First-principles data

PbSn2HgTe4 [P2/m], neutral Pb-on-Hg antisite, 32-atom cell, from the pure elements / DFT-HSE06 (remark: doubtful: it includes the strain energy of another functional's geometry) / formation energy -0.90 eV
Si3CSn2 [No. 8], neutral carbon vacancy defect (Vac_C), 36-atom host supercell, chemical potentials taken from the elemental phases / DFT-HSE06 (remark: doubtful: it includes the strain energy of another functional's geometry) / formation energy 0.62 eV
TaTi3Si2Ge2 [No. 25], neutral tantalum-on-germanium antisite defect (Ta_Ge) (site 1 of 2), 32-atom host supercell, chemical potentials taken from the elemental phases / DFT-HSE06 (remark: doubtful: it includes the strain energy of another functional's geometry) / formation energy 1.06 eV
CaY2ZrAs4 [No. 10], neutral calcium vacancy defect (Vac_Ca), 32-atom host supercell, chemical potentials taken from the elemental phases / SOGGA (remark: doubtful: it includes the strain energy of another functional's geometry) / formation energy 4.90 eV
ScHfN2 [No. 166], neutral hafnium vacancy defect (Vac_Hf), 28-atom host supercell, chemical potentials taken from the elemental phases / AM05 (remark: doubtful: it includes the strain energy of another functional's geometry) / formation energy 4.16 eV
Cs3PdH5 [No. 127], neutral hydrogen vacancy defect (Vac_H) (6-fold site), 36-atom host supercell, chemical potentials taken from the elemental phases / DFT-PBEsol / formation energy 0.91 eV
Si8CGe7 [No. 8], neutral germanium-on-silicon antisite defect (Ge_Si) (site 3 of 6), 32-atom host supercell, chemical potentials taken from the elemental phases / DFT-PBEsol / formation energy 0.12 eV
Sn2Si6C5Ge3 [No. 6], neutral silicon vacancy defect (Vac_Si) (site 6 of 6), 32-atom host supercell, chemical potentials taken from the elemental phases / MACE-MPA-0 (machine-learned potential) / formation energy 0.58 eV
YAlO3 [R-3c], neutral Al-on-Y antisite, 40-atom cell, from the pure elements / DFT (LDA) (remark: doubtful: it includes the strain energy of another functional's geometry) / formation energy 3.73 eV
RhSi2 [No. 64], neutral silicon interstitial (Si_i), silicon-rich, 48 atoms/cell / SOGGA (remark: doubtful: it includes the strain energy of another functional's geometry) / formation energy 1.30 eV
Cd4Hg2SeTe5 [No. 156], neutral cadmium-on-mercury antisite defect (Cd_Hg) (next to 1 Se and 3 Te), 36-atom host supercell, chemical potentials taken from the elemental phases / PET-MAD-S 1.6 (machine-learned potential) / formation energy -0.81 eV
Pt2Cu2Al [No. 166], neutral aluminum vacancy defect (Vac_Al), 35-atom host supercell, chemical potentials taken from the elemental phases / MS-B86bl (remark: doubtful: it includes the strain energy of another functional's geometry) / formation energy 1.08 eV
Mg2NiAg [No. 123], neutral nickel vacancy defect (Vac_Ni), 32-atom host supercell, chemical potentials taken from the elemental phases / DFT-HSE06 (remark: doubtful: it includes the strain energy of another functional's geometry) / formation energy 0.49 eV
TiIrP [Pnma], neutral P-on-Ti antisite, 24-atom cell, from the pure elements / SevenNet-0 (machine-learned potential) / formation energy 2.49 eV
SiP2O7 [No. 14], neutral oxygen interstitial (O_i), 40-atom host supercell, chemical potentials taken from the elemental phases / MACE-MPA-0+D3(BJ) (machine-learned potential) / formation energy 2.94 eV
Ga3B5N4As4 [Cm], neutral As-on-Ga antisite (next to 1 N), 32-atom cell, from the pure elements / DFT-PBEsol (remark: doubtful: this method may have relaxed the cell to another structure than the given one) / formation energy 1.15 eV
Y4Sc3InN8 [No. 160], neutral nitrogen vacancy defect (Vac_N) (site 5 of 8), 48-atom host supercell, chemical potentials taken from the elemental phases / DFT-HSE06 (remark: doubtful: it includes the strain energy of another functional's geometry) / formation energy 3.62 eV
BeZnTe2 [No. 115], neutral hydrogen interstitial (H_i), 32-atom host supercell, chemical potentials taken from the elemental phases / MACE-MPA-0 (machine-learned potential) / formation energy 1.20 eV
CsSc3Cu2Te6 [No. 12], neutral scandium vacancy defect (Vac_Sc) (7-fold site), 36-atom host supercell, chemical potentials taken from the elemental phases / DFT-PBEsol (remark: doubtful) / formation energy 4.13 eV
SrCa3Rh [No. 2], neutral rhodium vacancy defect (Vac_Rh), 30-atom host supercell, chemical potentials taken from the elemental phases / BEEF-vdW (remark: doubtful: it includes the strain energy of another functional's geometry) / formation energy 1.45 eV
Ta3Nb2VC6 [C2/m], neutral C vacancy (site 2 of 2), 36-atom cell, from the pure elements / PET-MAD-S 1.6 (machine-learned potential) / formation energy 0.53 eV
La4Cu4O4SSe3 [No. 99], neutral sulfur interstitial (S_i), 32-atom host supercell, chemical potentials taken from the elemental phases / DFT (LDA) (remark: doubtful: it includes the strain energy of another functional's geometry) / formation energy 0.55 eV
Ti3Co2Al3 [No. 189], neutral titanium-on-aluminum antisite defect (Ti_Al), 24-atom host supercell, chemical potentials taken from the elemental phases / DFT-HSE06 (remark: doubtful: it includes the strain energy of another functional's geometry) / formation energy 1.85 eV
Sr2PtH6 [No. 64], neutral strontium vacancy defect (Vac_Sr), 36-atom host supercell, chemical potentials taken from the elemental phases / DFT-PBEsol (remark: doubtful: it relaxed to a cell whose proportions differ from the given one's by over 8%) / formation energy 6.35 eV
Cd6ZnS4Se3 [No. 160], neutral selenium vacancy defect (Vac_Se) (site 3 of 3), 42-atom host supercell, chemical potentials taken from the elemental phases / rVV10 (remark: doubtful: it includes the strain energy of another functional's geometry) / formation energy 1.69 eV
MgCd2HgSe4 [No. 25], neutral mercury vacancy defect (Vac_Hg), 32-atom host supercell, chemical potentials taken from the elemental phases / DFT-PBEsol / formation energy 2.62 eV
Zr4CuP [No. 124], neutral phosphorus-on-copper antisite defect (P_Cu), 24-atom host supercell, chemical potentials taken from the elemental phases / DFT-PBEsol / formation energy -3.40 eV
YScInN3 [No. 129], neutral nitrogen vacancy defect (Vac_N) (next to 1 In and 5 Y), 48-atom host supercell, chemical potentials taken from the elemental phases / DFT-r2SCAN (remark: doubtful) / formation energy 3.31 eV
ordered Hf0.25Zr0.75Se2 [No. 166], neutral zirconium interstitial (Zr_i), 24-atom host supercell, chemical potentials taken from the elemental phases / HSE06+D3(BJ) (remark: doubtful: it includes the strain energy of another functional's geometry) / formation energy -1.66 eV
Hf4AuZn3 [No. 25], neutral gold interstitial (Au_i), 32-atom host supercell, chemical potentials taken from the elemental phases / MS0 (remark: doubtful: it includes the strain energy of another functional's geometry) / formation energy -0.01 eV
BaCuBiTe3 [No. 2], neutral bismuth vacancy defect (Vac_Bi), 36-atom host supercell, chemical potentials taken from the elemental phases / r2SCAN+D3(BJ)-ATM (remark: doubtful: it includes the strain energy of another functional's geometry) / formation energy 2.01 eV
Rh6PtGa [No. 12], neutral gallium vacancy defect (Vac_Ga), 32-atom host supercell, chemical potentials taken from the elemental phases / DFT-HSE06 (remark: doubtful: it includes the strain energy of another functional's geometry) / formation energy 3.69 eV